[HSE12s+SOC] titanium ditelluride [P6₃mc], 2D form, 4 layers thick: mean density of states in a window of roughly ±0.2 eV centred on EF = 0.310 states/eV per atom